Computed values

Compound  Space group  Case  Theory  Work function [eV]
ZrAu2  I4/mmm  (100) surface plane, thickness t = 5.3 Å  DFT (PBEsol)  4.34